| compound | case | method | remark | result |
|---|---|---|---|---|
| hexagonal boron nitride | vacancy–hydrogen complex (v(B)–H(i)), at the measured lattice, charge 0, spin 1, about C2v symmetry, nucleus: B with 3 N at 1.44 to 1.45 Å, 3.7 Å from the atom with the most spin, mean of 2 alike | PBEsol on HSE06 geometries | - | isotropic ¹¹B hyperfine coupling constant 4.75 MHz; ¹¹B anisotropic hyperfine constant b (A∥ = a + 2b) 0.91 MHz; C_Q(¹¹B) 3.41 MHz; atomic spin population (Voronoi partitioning) 0.010 electrons |
| alpha-quartz silicon(IV) oxide | boron–hydrogen complex (B(Si)–H(i)), charge -1, spin 1/2, about C1 symmetry, nucleus: B with 4 O at 1.46 to 1.47 Å, part of the defect, 2.69 Å from the atom with the most spin | r2SCAN on HSE06 geometries | this charge is never the stable one; in a test radical the isotropic part was over 25% off the all-electron value | isotropic ¹¹B hyperfine coupling constant -1.13 MHz; ¹¹B anisotropic hyperfine constant b (A∥ = a + 2b) 1.11 MHz |